First-principles data

| Crystal | Symmetry | Case | Theory | Closest Br-Ni contact [Å] | Closest Br-Al contact [Å] | off-centre distance of bromine from the closest ideal aluminum site (vacated) [Å] | d(Br–nearest vacant Ni site) [Å] |
|---|---|---|---|---|---|---|---|
| Ni₂Al₃ | P3̄m1 | bromine interstitial migration, at rest Br takes a site of Ni and pushes that atom out, at the highest saddle for diffusion in three dimensions, Br next to 5 Ni and 4 Al, host Al/Ni displaced off the lattice sites | DFT-r2SCAN | 2.35 | 2.65 | 0.54 | 2.5 |